Simulation summary

* germanium at the (11-24)[1-100] symmetric tilt grain boundary in hcp ruthenium, one solute atom per 0.65 nm²: RPBE (remark: the same calculation in r2SCAN missed its lab check) solute segregation energy to the lowest-energy site from a substitutional site in bulk Ru (negative if bound) -0.98 eV